DFT results

SevenNet-l3i5 (machine-learned potential) run on Cd6 S5 Te1 (P3m1) finished: compression modulus = 49 GPa
vdW-DF-C09 run on ordered W0.5Mo0.5O3 (Amm2), shear strain of +2.25% between the [010] and [001] directions (remark: doubtful) finished: conduction-band effective mass = 0.36 mₑ
DFT-PBE run on Al1 Ga5 N1 Sb5 (Cm) finished: mean atomic volume = 26 Å³ per atom
DFT-PBE run on ZnS (P3m1), +2.4% biaxial strain in the (0001) plane finished: a-axis length = 3.943 Å, c-axis lattice parameter = 49.62 Å, D_calc = 3.875 g/cm3, mean nearest-neighbour (NN) spacing = 2.363 Å, smallest first-neighbour distance of sulfur = 2.361 Å, longest S–neighbour distance in the first coordination sphere = 2.395 Å; vs experiment: unstrained ZnS (hexagonal, P63mc): density = 4.09 g/cm³